reaction Ir(acac)(CO)2* + O* → Ir(CO)2* + CH3C(O)2CHC(CH3)O* on Ir(111), acac: acetylacetonate | RPBE//rev-vdW-DF2 (remark: the path may rise further; only an estimate, as no saddle converged) | activation energy relative to the separately adsorbed reactants: 2.29 eV
reaction CHCHCCHCHO* + O* → CHCHCCHCO* + OH* on the Cu(111) surface | r²SCAN+rVV10//rev-vdW-DF2 (remark: the same calculation in rev-vdW-DF2 missed its lab check) | activation energy relative to the separately adsorbed reactants: 1.23 eV
reaction Mo((CH3)3CN)2(N(CH3)2)2* + H* → Mo((CH3)3CN)2(N(CH3)2)* + HN(CH3)2* on Mo(110) precovered with 4.6 H per nm², in-plane cell area 1.75 nm² | r²SCAN+rVV10//rev-vdW-DF2 (remark: the same calculation in rev-vdW-DF2 missed its lab check on clean surfaces' barriers; the barrier may be too low, as DFT didn't follow the whole path; DFT didn't follow the whole path) | activation energy relative to the separately adsorbed reactants: 1.69 eV
reaction Ru(dmpd)2* + H* → Ru(dmpd)* + Hdmpd* on Ru(10-11), Hdmpd: 2,4-dimethyl-1,3-pentadiene, dmpd: 2,4-dimethylpentadienyl | r²SCAN+rVV10//rev-vdW-DF2 (remark: the same calculation in rev-vdW-DF2 missed its lab check; the path may rise further; only an estimate, as no saddle converged) | activation energy relative to the separately adsorbed reactants: 1.50 eV
reaction Rh(acac)(cod)* + O* → Rh(acac)* + cyclo[CH(O)CH2CH2CHCHCH2CH2CH]* on Rh(211), acac: acetylacetonate, cod: 1,5-cyclooctadiene | rev-vdW-DF2 (remark: this method missed its lab check; the saddle is only one stage's, and another may be higher; a much lower path may exist; DFT didn't follow the whole path) | activation energy relative to the separately adsorbed reactants: 2.87 eV
NH* + O* → OH* + N* on the mixed aluminum–scandium-terminated (111) surface of Al3Sc | r²SCAN+rVV10//rev-vdW-DF2 (remark: the same calculation in rev-vdW-DF2 missed its lab check) | activation energy relative to the separately adsorbed reactants: 1.72 eV
elementary step NH3* + O* → NH2* + OH* on Ni/Si-terminated NiSi(111) | optB88-vdW//rev-vdW-DF2 (remark: the same calculation in rev-vdW-DF2 missed its lab check) | activation energy relative to the separately adsorbed reactants: 0.62 eV
reaction Co(Me-amd)* + O* → Co(CH3NC(CH3)NCH2)* + OH* on Co(0001), Me-amd: N,N'-dimethylacetamidinate | r²SCAN+rVV10//rev-vdW-DF2 (remark: the same calculation in rev-vdW-DF2 missed its lab check) | activation energy relative to the separately adsorbed reactants: 1.40 eV